Computed values

crystal; symmetry; case; theory; result
orthorhombic Li2H6SO3; No. 38; -; SevenNet-0+D3(BJ) (machine-learned potential); enthalpy of formation -1.18 eV/atom
trigonal SrMgCdH6; No. 149; -; GGA-PBEsol; cell volume per atom 13.2 Å^3/atom
cubic ZrNi4Sn; No. 216; -; BEEF-vdW; electronic DOS in a window of about ±0.2 eV centered on the Fermi energy 1.098 states/eV per atom
In2AsN; P4/mmm; at 8 GPa; HSE; "electronic DOS in a window of about ±0.2 eV centered on the Fermi energy 0.254 states/eV per atom; mean carrier speed at the Fermi energy 6.191 10⁵ m/s"